Simulation summary

With r2SCAN, we obtain for a (110)-oriented chalcopyrite ZnSnAs2 surface (I-42d) (d_slab = 8.3 Å) an ionisation energy of 5.1 eV.
Measurements on Sn (I41/amd) find a mean surface energy of 0.685 J/m² (solid-vapour, at the melting point). With PBEsol, we obtain for a (001)-oriented Sn surface (Cmce) (d_slab = 9.7 Å) (remark: doubtful: it includes the strain energy of another functional's geometry) a surface energy of 0.4 J/m^2.